Within SOGGA, Ru2Ni4Al3Ge3 (I4/mmm) (remark: doubtful: the cell and its end members may not have kept one structure) is found to have an enthalpy of mixing ΔH_mix from the P4/mmm end members RuNi2Al3 and RuNi2Ge3 of -26.95 meV atom⁻¹.